Simulation summary

[DFT-r2SCAN] CaLa5Mg6 (Cmmm): volume = 31.6 Å³/atom
[DFT-r2SCAN] Sr2Ca6Rh (Fm-3m): elastic constant (C11) = 23.6 GPa, elastic constant (C12) = 13.6 GPa, elastic constant (C44) = 13.0 GPa
[DFT-r2SCAN] LaSnH (Cmcm): volume = 21.3 Å³/atom
[DFT-r2SCAN] Sc3Ti2NbN6 (C2/m): colour CIELAB (L*) = 70, colour CIELAB (a*) = 17, colour CIELAB (b*) = 34, colour CIELAB (C*) = 38
[DFT-r2SCAN] Sc5Ni4Ag (P4/mmm): width of hyperbolic range = 0.00 eV, mean interband ε2 from 800 to 2500 nm = 13
[r2SCAN+rVV10] Pr2Bi (I4/mmm): volume = 32.6 Å³/atom
[r2SCAN+rVV10] AgGaGe2Se6 (Cc): bulk over shear modulus = 2.01, longitudinal sound speed = 3.08 km/s, transverse sound speed = 1.68 km/s, mean sound speed = 1.88 km/s, Debye temperature = 188 K, minimum lattice thermal conductivity = 0.41 W/(m K)
[DFT-r2SCAN] RuCuZn6 (Cmmm) (remark: metallic, and in good metals electrons carry most of the heat): bulk over shear modulus = 2.89, longitudinal sound speed = 4.69 km/s, transverse sound speed = 2.28 km/s, mean sound speed = 2.56 km/s, Debye temperature = 321 K, minimum lattice thermal conductivity = 0.91 W/(m K)
[DFT-r2SCAN] CsLuF4 (Cmcm): electron effective mass = 0.55 m_e
[DFT-r2SCAN] Pd6PtCu (P4/mmm): interband ε2 (3 eV) = 9.9, interband ε2 (5 eV) = 5.0
[r2SCAN+rVV10] C10H8N2O4 (C2/c): energy above hull = 334 meV/atom, cohesive energy = 5.10 eV/atom, density = 1.69 g/cm³
[DFT-r2SCAN] LaZn4Ga3 (P4/mmm): field gradient Vzz (La) = 5.95 ×10²¹ V/m², field gradient's asymmetry (La) = 0.00, quadrupole coupling size (La) = 29.6 MHz, highest NQR line (La) = 6.35 MHz, field gradient Vzz (Zn) = -2.14 ×10²¹ V/m², field gradient's asymmetry (Zn) = 0.19
[DFT-r2SCAN] Ba3CaZn3 (Cmcm): volume = 36.6 Å³/atom
[DFT-r2SCAN] CaGe(PO4)2 (C2/m): mean Bader charge (Ca) = 1.70 e, mean Bader charge (Ge) = 2.69 e, mean Bader charge (P) = 3.89 e, mean Bader charge (O) = -1.52 e
[DFT-r2SCAN] Au2AsP2 (C2/m): mean Bader charge (Au) = -0.08 e, mean Bader charge (As) = 0.20 e, mean Bader charge (P) = -0.01 e
[DFT-r2SCAN] Pd2VAl (P4/mmm): plasma frequency = 3.58 eV, rms Fermi velocity = 3.85 ×10⁵ m/s, resistivity times mean free path = 16.2 ×10⁻¹⁶ Ω m², lowest plasma frequency = 3.33 eV, highest plasma frequency = 4.05 eV, resistivity times mean free path along best axis = 15.6 ×10⁻¹⁶ Ω m²